- CaPt4In2Sn [R-3m]: HSE06 hybrid DFT calculated band gap 0.00 eV
- Br [I4/mmm]: HSE06 hybrid DFT density of states within about 0.2 eV of the Fermi level 0.368 states/eV per atom, mean Fermi velocity 14.81 10⁵ m/s
- Pd₄RhZn₅ [P4/mmm], +3% axial strain in the [001] direction: LAK calculated band gap 0.00 eV
- F₆NaTa [P4₂/mcm]: r2SCAN meta-GGA hole mass (harmonic mean over directions) 4.545 m_e
- CoNi₆Rh [P4/mmm]: WC (remark: doubtful: it includes the strain energy of another functional's geometry) energy of formation 0.03 eV per atom
- Co₅Ni₂Pt₂Ru [P4mm]: DFT (PBEsol) net moment 1.10 μB per atom
- Ni [Pm3̄n]: MS-PBEl calculated band gap 0.00 eV [expt.: Ni (Fm-3m): band gap = 0 eV (a metal, no gap)]
- Ga₅N₆Sc [Pmm2]: LAK calculated smallest direct gap 2.741 eV
- FePt [Pm-3m]: DFT-LDA (remark: not the ground state) net moment 1.72 μB per atom [expt.: FePt (L1_0, P4/mmm): saturation moment per atom = 1.7 μB (approximate value, magnetometry)]
- Be₂S₅Zn₃ [R3m]: HSE06 hybrid DFT calculated smallest direct gap 3.954 eV
- AgCl₂F₄FrSn [C2], under biaxial strain of -0.8% in the (001) plane: DFT (PBEsol) (remark: doubtful) hole mass (harmonic mean over directions) 5.841 m_e
- S₄Se₂Ti₃ [P3m1]: r²SCAN+D3(BJ) (remark: doubtful: the gap is so narrow that the bands may be crossed or inverted) calculated band gap 0.02 eV